A Si-on-In substitution (site 1 of 2) in InZn3CuS5 (space group P1) (on 1 of 4 sublattice sites) was studied in MS1, where its net spin moment of the cell equals 0.999 μB and its largest spin moment on one atom equals 0.218 μB.

Within HSE, the (100) face of TlFe2Se2 (space group I4/mmm) (5.4 Å thick layer) (remark: doubtful) is found to have a work function of 3.9 eV.

The (110) surface of Mg2TiAu3 (space group P4/mmm) (4.5 Å film) was studied in HSE, where its net magnetic moment equals 0.4 μB/atom.

Within r²SCAN, the (110) face of NiRu2Hf3 (space group P4/mmm) (11.3 Å thick layer) is found to have a density of states within about 0.2 eV of the Fermi level of 0.701 states/eV per atom.

Within r²SCAN, Zn2HgMgTe3Se (space group Cm) is found to have a formation energy of -0.6 eV/atom.

Within TM, the (11-20) surface of HfZrTi2N4 (space group R-3m) (7.8 Å film) is found to have a density of states within about 0.2 eV of the Fermi level of 0.513 states/eV per atom.

A thin (11-20)-oriented layer of GaPt2Mg4Ge (about 11 Å thick, orientation given in the ordered crystal's axes, with mercury in place of the outermost magnesium) was studied in r²SCAN, where its work function equals 4.5 eV.

Within r²SCAN-L, a Ge-on-C substitution in AuNb2C (space group P63/mmc) (on 1 of 8 sublattice sites) (remark: doubtful: it includes the strain energy of another functional's geometry) is found to have a substitution energy of 4.0 eV.

Within GGA-PBEsol, Hf substituting for Ca (next to 12 Al, 3 Ba and 1 Ca) in BaCa3Al8 (space group P3m1) (1 in 9) is found to have a lattice constant a of 5.683 Å, a lattice constant c of 9.222 Å, a mean distance from the doped site to its 16 nearest neighbours of 3.316 Å and a change in volume per atom of -1.965 %.

Rh substituting for Sn in Cu2ZnSnS4 (space group I-4) (1 in 4) was studied in DSH (remark: doubtful: the step to a band edge, which was taken from another method's bands, may not hold here), where its calculated gap between filled and empty levels equals 0.000 eV.

MnNiSn (space group F-43m) was studied in HSE, where its density of states within about 0.2 eV of the Fermi level equals 0.473 states/eV per atom, its spin polarisation near the Fermi level equals -21.11 % and its largest spin moment on one atom equals 4.234 μB.

Within LDA, a neutral native Rb interstitial in AlKRbF5 (space group Pmmm) (32-site supercell) is found to have a calculated widest gap near the Fermi level of 5.998 eV and a calculated gap between filled and empty levels of 0.000 eV.